Calculated properties

With DD-RSH-CAM, we obtain for B$_{i}$ in normal spinel MgAl$_2$O$_4$ (remark: a lower state may be missing; the host's gap may be too wide; this method missed its lab check) a transition level ε(+/3+) measured from the VBM of 6.09 eV, a transition level ε(+/3+) measured down from the CBM of 3.15 eV, a transition level ε(0/+) measured from the VBM of 6.71 eV, a transition level ε(0/+) measured down from the CBM of 2.52 eV, a transition level ε(-/0) measured from the VBM of 7.28 eV and a transition level ε(-/0) measured down from the CBM of 1.95 eV.